Simulation summary

Crystal  Space group  Method  Result
Nb6BiTe  Pm-3  r2SCAN meta-GGA  lowest zone-center optical phonon frequency 97 cm-1; highest Γ-point phonon frequency without LO–TO splitting 245 cm-1
Gd2HfMgO6  P21/m, #11  r2SCAN meta-GGA  lowest zone-center optical phonon frequency 81 cm-1
double perovskite Ca2GdO6Ta  -  r2SCAN meta-GGA  lowest zone-center optical phonon frequency 57 cm-1
GdTaO4  P21/c  r2SCAN meta-GGA  lowest zone-center optical phonon frequency 53 cm-1
Nb5S12Zn  P2/c, #13  r2SCAN+rVV10  lowest zone-center optical phonon frequency -42 cm-1; highest Γ-point phonon frequency without LO–TO splitting 405 cm-1
MnHfO3  R3c  r2SCAN+U  lowest zone-center optical phonon frequency 125 cm-1
HNa5O3  Cmc21, #36  r2SCAN+rVV10  lowest zone-center optical phonon frequency 40 cm-1; highest zone-centre phonon wavenumber with the longitudinal-optical (LO) correction 3621 cm-1
Al6Au5O12  P-62m, #189  r2SCAN meta-GGA  lowest zone-center optical phonon frequency 67 cm-1; highest Γ-point phonon frequency without LO–TO splitting 770 cm-1